Calculated properties

1. LaPt5 (P6/mmm, No. 191), Ba_{La}, 1-in-6 replacement: PBEsol N(E) within ~0.4 eV of EF 0.644 states/eV per atom
2. TiIrO4 (Cmmm), neutral Ti vacancy, 24-atom cell: PBE N(E) within ~0.4 eV of EF 0.567 states/eV per atom